Computed values

Q: What does r2SCAN+rVV10 give for a free-standing (100) slab of tetragonal (P42/nmc) HfO2 with 8 cation layers (indexed with a = 3.6 Å, b = 3.6 Å, c = 5.2 Å, (1×2) surface cell, unpassivated) (remark: not checked against measurements; it may have no barrier to the lower form; only metastable)?
A: The average metal–oxygen bond distance for O bonded to 2 cations on the side with the higher vacuum level is 2.05 Å, the average net Bader charge of O with 2 cation neighbors at the face with the higher E_vac is -1.27 e, the average metal–oxygen bond distance for O bonded to 3 cations on the side with the higher vacuum level is 2.15 Å and the average net Bader charge of O with 3 cation neighbors at the face with the higher E_vac is -1.31 e.

Q: What does r2SCAN+rVV10 give for a free-standing (001) slab of polar orthorhombic (Pca21) Hf0.5Zr0.5O2 with 8 cation layers (c as the polar axis, Hf layers alternating with Zr layers, 26 Å² surface cell with 2 H2O added to each side and 1 H⁺ removed from the positive side and placed on the negative side) (remark: not checked against measurements)?
A: The mean d(M–O_2c) at the P⁺ surface is 2.02 Å, the average q_Bader of O bound to 2 cations (P+ face) is -1.30 e, the mean metal–OH distance for OH bonded to 2 metal atoms at the positive polar face is 2.17 Å and the average Bader charge q_B of OH bridging 2 cations on the positively polarised face is -0.68 e.

Q: What does r2SCAN+rVV10 give for an unsupported (010) nanosheet comprising 7 cationic layers of m-ZrO2 (P21/c) (bare surfaces) (remark: not checked against measurements)?
A: The ⟨d_M–O⟩ for surface μ_2-O is 1.99 Å, the mean Bader charge q_B of μ_2-O at the surface is -1.24 e, the ⟨d_M–O⟩ for surface μ_4-O is 2.24 Å and the mean Bader charge q_B of μ_4-O at the surface is -1.38 e.

Task: estimate the r2SCAN+rVV10 result for a freestanding (001)-oriented brookite (Pbca) TiO2 film 6 cation layers thick (Miller indices referred to a 9.2 × 5.4 × 5.1 Å cell, under -2% biaxial strain, clean surfaces) (remark: not checked against measurements).
Answer: ⟨d_M–O⟩ for surface μ_2-O 1.84 Å, mean Bader charge q_B of μ_2-O at the surface -1.10 e, ⟨d_M–O⟩ for surface μ_3-O 1.98 Å and mean Bader charge q_B of μ_3-O at the surface -1.18 e